Calculations on Sc (space group P63/mmc) with DFT (r2SCAN) yield a mean Bader basin volume (Sc) of 24.6 Å³.
Calculations on Ru5V2TiB2 (space group P4/mbm) with DFT (r2SCAN) yield an electrons per atom (filled shells, B 2p) of 2.5 and a band centre from the Fermi level (filled shells, B 2p) of -4.58 eV.